First-principles data

Formula  Symmetry  System  Method  Remark  Result
clean Cu2O(111) surface  -  surface Cu atom (bonded to O, and to N of the adsorbate; 0.4 Å below the adsorbate-free surface's top heavy atom) beside reacted SiH3(NiPr2) (split into C6H16NSi (on Cu and O) and H (on Cu)), surface concentration Γ = 0.81 nm⁻²  r2SCAN on r2SCAN+rVV10 geometries  another termination may be more stable; the surface is metastable, as it has a lower form; includes a rearrangement of the slab; other products may be lower  Bader charge of Cu (ground state) 0.54 e; Bader charge of Cu (with the core hole, counting its charge) 1.11 e
4H-SiC  P6_3mc, hexagonal  substitutional Cl impurity at the C site complexed with a substitutional vanadium impurity at the Si site, 4H polytype, charge -1, spin 3/2, on the hexagonal site of C and the hexagonal site of Si, about Cs symmetry, nucleus: V with 3 C at 1.99 to 2.00 Å and 1 Cl at 2.34 Å, part of the defect and with the most spin  HSE06 hybrid DFT  transition-metal guests' couplings missed their lab check; the orbital term is left out, and may be large  isotropic ⁵¹V hyperfine coupling a 43.9 MHz; axial ⁵¹V hyperfine coupling b (A∥ = a + 2b) 42.6 MHz
baddeleyite-type HfO2  -  substitutional Ca impurity at the Hf site complexed with a substitutional Zr impurity at the Hf site (Ca_Hf–Zr_Hf), charge -1, spin 1/2, about C1 symmetry, nucleus: Zr with 7 O at 1.95 to 2.30 Å, part of the defect, 3.83 Å from the atom with the most spin  PBEsol on HSE06 geometries  this charge is never the stable one; the sign means little, as η is near 1  quadrupole coupling eQVzz/h of ⁹¹Zr -31.8 MHz
reaction Hf(NH2)Cp2* + H* → Hf(NH2)(Cp)* + CpH* on Hf/N-terminated HfN(100)  -  -  harmonic transition-state theory on RPBE//rev-vdW-DF2  the saddle is only one stage's, and another may be higher; a lower path, on which other bonds change too, may exist; the barrier may be far too high, as the path may not begin at the reactant's lowest pose; DFT didn't follow the whole path  log10 of the forward rate constant in s⁻¹ (200 °C, per site at unit coverages) -9.8; log10 of the forward rate constant in s⁻¹ (300 °C, per site at unit coverages) -6.0; log10 of the forward rate constant in s⁻¹ (400 °C, per site at unit coverages) -3.2; log10 of the backward rate constant in s⁻¹ (300 °C, per site at unit coverages) -4.7
amorphous Ga-Zn-O with Ga:Zn = 5:1  -  Ga atom (bonded to 4 O; 3.10 Å from the defect) at an O vacancy (charge +2; the missing O was bonded to 3 Ga; nearest metals Ga at 1.9 Å, Ga at 2.8 Å, Ga at 2.9 Å, Ga at 3.1 Å and Ga at 3.6 Å)  r2SCAN meta-GGA  such values missed their lab check; a learned potential made the glass; includes a lasting rearrangement of the glass; the sign means little, as η is near 1  quadrupole coupling C_Q of ⁷¹Ga -26.8 MHz; field-gradient asymmetry η 0.98
zinc-blende Si0.5Ge0.5  F-43m, cubic  substitutional Ga impurity at the Si site complexed with an interstitial O atom (Ga_Si–O_i), an ordered alloy, charge -1, Cs symmetry, local vibrational mode: the 2nd highest of 3  r2SCAN meta-GGA  -  harmonic wavenumber 509 cm-1; harmonic wavenumber (64-site cell, one k-point) 503 cm-1; harmonic wavenumber (¹⁸O in place of ¹⁶O at the defect's O) 498 cm-1; harmonic wavenumber (³⁰Si in place of ²⁸Si at a Si 1.61 Å from the defect's O) 503 cm-1
interstitial B at the Si-terminated CoSi2(111)–Ta-terminated WC-type TaN(0001) coincidence boundary  -  one solute atom per 0.86 nm², with TaN strained -2.2% and -2.2% to fit a 7:12 surface-cell match at 10.9° rotation  r2SCAN meta-GGA  not checked against measurements; an idealized interface, with no sites tried inside the TaN; it's nearly two separate defects in one place  segregation energy from its most stable form, which pushes one Co off its site into an interstice, in bulk CoSi2 (negative if bound) (most stable site) -1.02 eV
the aqueous cleavage of the Si-O bond of Si(OSiH3)3-OSiH3 (a cluster model of SiO2) by F⁻ with NH4⁺  -  3 further explicit waters, etchant at 1 mol/L, its parts already together, associative path  ωB97M-V/SMD//B3LYP-D4  this method missed its lab check  Gibbs energy of the reactant complex relative to the separated reactants (25 °C) 38.2 kJ/mol; Gibbs energy of the first transition state relative to the separated reactants (Si-F forms, 25 °C) 41.1 kJ/mol; Gibbs energy of the intermediate relative to the separated reactants (adduct, 25 °C) 27.1 kJ/mol; Gibbs energy of the second transition state relative to the separated reactants (Si-O breaks, 25 °C) 78.2 kJ/mol; Gibbs energy of the product complex relative to the separated reactants (25 °C) 39.8 kJ/mol
Ni on Si's site near the interface of pseudomorphic Si0.75Ge0.25 on Si(001)  -  distance from interface 1 into Si0.75Ge0.25 = 2.1 Å, 4 bonds to Si  HSE06 hybrid DFT  one site in one model  effective correlation energy U (charge 0) 0.59 eV; effective correlation energy U (charge -1) 0.38 eV
F_O defect in a-Ga-Zn-O (Ga/Zn = 1/5)  -  mean over 5 sites with 3 Zn around the defect's anion  HSE06 hybrid DFT  a learned potential made the glass; not checked against measurements; a lower hop is often missed; one hop doesn't show how mobile it is  lowest single-hop barrier (charge +1, F moves to another place) 1.61 eV
bilayer of GaSe-type Ga2SeTe (Se-Ga-Ga-Te from the bottom) in AbbA AbbA stacking  -  stacking notation starts at the bottom, capitals mark anions  rev-vdW-DF2  not checked against measurements  electrostatic potential step (vacuum above minus below) 716.0 mV
OH-terminated β-Ga2O3(010) with 5.8 terminal and 5.8 bridging hydroxyls per nm²  -  surface Ga atom (bonded to 5 O, and to O of the adsorbate; 1.8 Å below the adsorbate-free surface's top heavy atom) beside the adsorbed product of the step O-GaEt2* + N2O → O-GaEt(OEt)* + N2 (earlier: GaEt3 binds at O-H and loses Et as C2H6), surface concentration Γ = 0.73 nm⁻²  r2SCAN+rVV10  the product may have lower forms  shortest bond length Ga-O 1.89 Å; longest bond length Ga-O 2.08 Å; bond length Ga-O (to the adsorbate) 2.14 Å
gas-phase reaction of Al(CH3)2Cl with CH3C(O)OH to form Al(CH3C(O)O)(CH3)Cl by proton transfer and CH4 elimination  -  -  ωB97M-V//ωB97X-D3(BJ)  -  reaction enthalpy at 298 K -213.8 kJ/mol; Gibbs energy of reaction at 100 °C and 1 bar -195.3 kJ/mol; Gibbs energy of reaction at 200 °C and 1 bar -190.4 kJ/mol; Gibbs energy of reaction at 300 °C and 1 bar -185.5 kJ/mol; Gibbs energy of reaction at 400 °C and 1 bar -180.5 kJ/mol
c-BAs  -  substitutional Bi impurity at the B site (Bi_B), total magnetic moment 1 μB for q = +1 and 0 μB for q = 0  DD-r2SCAN  such barriers missed their lab check, and real ones can be far lower  classical capture barrier from the configuration-coordinate curves (hole capture at charge 0) 1.45 eV
interstitial oxygen close to the interface of o-Hf0.5Zr0.5O2(100) with amorphous SiO2  -  0.2 Å into the orthorhombic Hf0.5Zr0.5O2 from interface 1, bonded to 1 Hf + 2 Zr at charge +1, bonded to 1 Hf + 2 Zr at charge -2  TASK  one site in one model; shallow levels aren't counted; the defect moves or rebonds away from this site  stable charge with the Fermi level at the VBM of orthorhombic Hf0.5Zr0.5O2 1 e; stable charge with the Fermi level at the CBM of orthorhombic Hf0.5Zr0.5O2 -2 e
a-In2O3  -  O atom (bonded to 3 In; to 4 In without the defect; 3.48 Å from the defect) at interstitial H (charge +1; as a hydroxyl; nearest metals In at 2.4 Å, In at 2.7 Å, In at 2.7 Å, In at 2.8 Å and In at 2.8 Å)  r2SCAN meta-GGA  not checked against measurements; a learned potential made the glass; without the cell's charged background, about 0.2 eV higher per unit of positive charge; with the core hole its sign may differ  initial-state O 1s binding-energy shift (relative to its element's mean in the defect-free film) -0.28 eV; initial-state O 1s binding-energy shift (relative to the same atom without the defect) 0.11 eV